## Br1 Cl3 Cs4 (Cmmm, no. 65), sulfur substituting for chlorine (site 2 of 2), 1 in 12
r2SCAN results
total magnetization of the cell: 1 Bohr magnetons
maximum local spin moment: 0.903 Bohr magnetons

## Ir4 Ni3 Pt1 Rh6 (P1, no. 1)
PBEsol results
average volume per atom: 13.2 Å3/atom

## Cd1 In1 Sb1 Se1, film, in (11-20) orientation,, about 9 Å thick (on the ordered crystal's own axes)
mTASK results
ionization potential (IP): 5.22 eV

## C3A(101) surface (I4/mmm, no. 139), 7.2 Å film
HISS results
calculated smallest direct gap: 5.603 eV

## Pd5Cu7 (C2/m), Pt substituting for Pd (next to 10 Cu and 2 Pd), 20% Pt
r2SCAN results
a-axis length: 11.10 Å
lattice parameter b: 3.728 Å
cell parameter along the c axis: 8.403 Å
mean dopant–neighbour distance over the 12 closest atoms: 2.634 Å
relative variation of the volume per atom: 0.382 %

## C1 Ge5 Si2 (Pm, no. 6), arsenic substituting for germanium (site 3 of 5), 1 in 20
r²SCAN+SOC results
remark: doubtful: it includes the strain energy of another functional's geometry
ΔE_sub: 0.42 eV

## Na3NbS2Se2 (Fmm2), neutral Nb vacancy, 32-atom cell
HSE06 results
calculated width of the largest electronic gap close to EF: 1.312 eV
calculated energy gap between occupied and unoccupied states: 1.312 eV
total magnetization of the cell: 1 Bohr magnetons
maximum local spin moment: 0.446 Bohr magnetons

## C1 Mg2 Rh6 (Fm-3m, no. 225)
r2SCAN results
formation energy from the elements: -0.30 eV/atom

## Ge1 Pd5 (C2/m, no. 12)
HSE06 results
density of states N(E) averaged over approximately EF ± 0.4 eV: 0.386 states/eV per atom

## TaRuCo2 (I4/mmm), (100) surface, 3.7 Å film
HSE06 results
net spin moment: 0.96 Bohr magnetons per atom

## epsilon-tantalum(III) nitride (P-62m, no. 189), chromium substituting for tantalum (6-fold site), 16.7% Cr
PBEsol results
density of states N(E) averaged over approximately EF ± 0.4 eV: 0.339 states/eV per atom
spin polarization near the Fermi level: 47.50 %
total magnetization of the cell: 1.022 Bohr magnetons
maximum local spin moment: 1.052 Bohr magnetons

## Ag1 As1 Ca1 O4(100) surface (I-4, no. 82), 5.6 Å film
HSE06 results
EA: 3.09 eV

## IrNi3Si4 (R3), neutral Ni vacancy, 32-atom cell, from the pure elements
MACE-MPA-0 (machine-learned potential) results
ΔEf: 1.12 eV

## CaPd2Au4 (I4/mmm)
PBEsol+DMFT results
long-time d-shell moment in the paramagnet (maximum over sites): 0.015 Bohr magnetons
max. instantaneous d moment: 0.618 Bohr magnetons
quasiparticle mass enhancement: 1.018

## half-Heusler ZrNiBi
LDA results
remark: doubtful: it includes the strain energy of another functional's geometry
formation energy from the elements: -0.40 eV/atom

## Al1 Ca1 Pt2 Sc1 (I-4m2, no. 119), neutral antisite aluminum on the calcium sublattice, 25-atom cell
SOGGA results
density of states N(E) averaged over approximately EF ± 0.4 eV: 0.531 states/eV per atom